Simulation summary

Compound	Theory	Result
cubic ZnGa2O4 (111) grown on hexagonal InN (10-10), lattice match 2	r²SCAN+rVV10	ideal work of separation 2.29 J/m²; shortest interatomic distance across the interface 1.81 Å; interface dipole potential -1.34 eV
hexagonal Hf (10-11) grown on cubic RhSi (111), lattice match 3	r²SCAN+rVV10	ideal work of separation 4.94 J/m²; shortest interatomic distance across the interface 2.55 Å; V_CPD -0.661 eV